First-principles data

Calculations on a surface O atom (bonded to Si, and to Si of the adsorbate; 0.3 Å below the adsorbate-free surface's top heavy atom) beside the adsorbed product of the step O-Si(OEt)3* → O-SiH(OEt)2* + MeCH=O (earlier: Si(OEt)4 binds at O-H and loses OEt as EtOH) on α-cristobalite SiO2(101) with 4.9 single silanols per nm² (coverage 0.61 per nm²) with r2SCAN ΔSCF on r2SCAN+rVV10 geometries (remark: its lab check passed, but had no case like this; the product may have lower forms) yield an O 1s BE (vs. E_vac of the adsorbate-free surface, one-point calibration to experiment) of 538.16 eV, a ΔBE(O 1s) vs. the substrate peak of 0.18 eV, an initial-state O 1s chemical shift referenced to the substrate signal of 0.20 eV and a final-state contribution to the O 1s core-level shift relative to the substrate peak of -0.02 eV.
With r2SCAN ΔSCF on r2SCAN+rVV10 geometries, we obtain for a surface O atom (bonded to H and Hf, and to Sn of the adsorbate; level with the adsorbate-free surface's top heavy atom; one of 2 alike) beside reacted Sn(NMe2)4 (turned into C8H25N4Sn (with H from the slab, on Hf and O)) on hydroxylated monoclinic HfO2(-111), with 2.3 terminal OH, 2.3 bridging OH and 2.3 H2O per nm² (coverage 0.76 per nm²) (remark: its lab check passed, but had no case like this; other products may be lower) an O 1s BE (vs. E_vac of the adsorbate-free surface, one-point calibration to experiment) of 536.48 eV, a ΔBE(O 1s) vs. the substrate peak of 1.74 eV, an initial-state O 1s chemical shift referenced to the substrate signal of 0.89 eV and a final-state contribution to the O 1s core-level shift relative to the substrate peak of 0.85 eV.
Calculations on a surface O atom (bonded to 3 La, and to C of the adsorbate; 0.3 Å below the adsorbate-free surface's top heavy atom) beside intact adsorbed acetylacetone (enol) on hydroxylated hexagonal La2O3(0001), with 10.0 OH per nm² (coverage 0.83 per nm²) with PBEsol ΔSCF on r2SCAN+rVV10 geometries (remark: its lab check passed, but had no case like this; one of several forms of this termination; the surface is metastable, as it has a lower form; at best metastable, as a reacted form is lower; a bond of the surface opens; a little less sure, as it converged slowly) yield an O 1s BE (vs. E_vac of the adsorbate-free surface, one-point calibration to experiment) of 534.08 eV.
With r2SCAN ΔSCF on r2SCAN+rVV10 geometries, we obtain for an O atom (bonded to C and Si, and to Zr of the surface; one of 3 alike) of intact adsorbed Si(OEt)4 on hydroxylated m-ZrO2(-111) at a bridging OH coverage of 4.5 nm⁻² (coverage 0.75 per nm²) (remark: its lab check passed, but had no case like this; a bond of the surface opens) an O 1s BE (vs. E_vac of the adsorbate-free surface, one-point calibration to experiment) of 537.14 eV, a ΔBE(O 1s) vs. the substrate peak of 2.48 eV, an initial-state O 1s chemical shift referenced to the substrate signal of 1.46 eV and a final-state contribution to the O 1s core-level shift relative to the substrate peak of 1.02 eV.
With HSE06 ΔSCF on r2SCAN+rVV10 geometries, we obtain for a surface O atom (bonded to H and Zn, and to Si of the adsorbate; donating an H bond to O; 0.6 Å above the adsorbate-free surface's top heavy atom) beside intact adsorbed Si2H6 on hydroxylated wurtzite ZnO(0001) (5.6 bridging OH/nm²) (coverage 0.92 per nm²) (remark: its lab check passed, but had no case like this; the slab has an unscreened polarization field; the slab's own field lowers the top's lines by roughly 0.2 eV against the substrate's; at best metastable, as a reacted form is lower; a bond of the surface opens) an O 1s BE (vs. E_vac of the adsorbate-free surface, one-point calibration to experiment) of 534.68 eV and a ΔBE(O 1s) vs. the substrate peak of 1.56 eV.
With r2SCAN ΔSCF on r2SCAN+rVV10 geometries, we obtain for a surface O atom (bonded to Ti; accepting an H bond from N, accepting 2 H bonds from O; 0.2 Å below the adsorbate-free surface's top heavy atom) beside reacted SiMe3(NEt2) (turned into C7H20NSi (with H from the slab, with no bond to the surface)) on hydroxylated (001) face of anatase-phase TiO2 bearing 4.7 terminal OH groups per square nanometer (coverage 0.78 per nm²) (remark: its lab check passed, but had no case like this; the real surface's full reconstruction is left out; other products may be lower) an O 1s BE (vs. E_vac of the adsorbate-free surface, one-point calibration to experiment) of 535.30 eV, a ΔBE(O 1s) vs. the substrate peak of -0.35 eV, an initial-state O 1s chemical shift referenced to the substrate signal of -0.62 eV and a final-state contribution to the O 1s core-level shift relative to the substrate peak of 0.27 eV.
With r2SCAN ΔSCF on r2SCAN+rVV10 geometries, we obtain for an O atom (in CHO2; bonded to C, and to Ga of the surface; one of 2 alike) of the adsorbed product of the step OH* + HCOOH → O2CH* + H2O on hydroxylated β-Ga2O3(010), with 5.8 terminal OH and 5.8 bridging OH per nm² (coverage 0.73 per nm²) (remark: its lab check passed, but had no case like this; the product may have lower forms) an O 1s BE (vs. E_vac of the adsorbate-free surface, one-point calibration to experiment) of 537.31 eV, a ΔBE(O 1s) vs. the substrate peak of 1.57 eV, an initial-state O 1s chemical shift referenced to the substrate signal of 0.57 eV and a final-state contribution to the O 1s core-level shift relative to the substrate peak of 1.00 eV.
Calculations on a surface O atom (bonded to 2 H and Al; donating an H bond to O; 0.3 Å below the adsorbate-free surface's top heavy atom) beside intact adsorbed acetic acid on α-Al2O3 with a hydroxylated (0001) facet carrying terminal OH at 5.1 nm⁻² and bridged OH at 5.1 nm⁻² (coverage 0.73 per nm²) with PBEsol ΔSCF on r2SCAN+rVV10 geometries (remark: a bond of the surface opens) yield an O 1s BE (vs. E_vac of the adsorbate-free surface, one-point calibration to experiment) of 539.40 eV and a ΔBE(O 1s) vs. the substrate peak of 2.89 eV.